Computed values

We ran r²SCAN on La4PdZn3 in P4/mmm and found that its field gradient Vzz (Pd) is -2.09 ×10²¹ V/m², its field gradient's asymmetry (Pd) is 0.00, its quadrupole coupling size (Pd) is 33.4 MHz and its highest NQR line (Pd) is 10.0 MHz.

We ran r²SCAN+rVV10 on β-NaOH·4H2O and found that its mean Bader basin volume (Na) is 8.1 Å³, its mean Bader basin volume (O) is 18.9 Å³ and its mean Bader basin volume (H) is 2.0 Å³.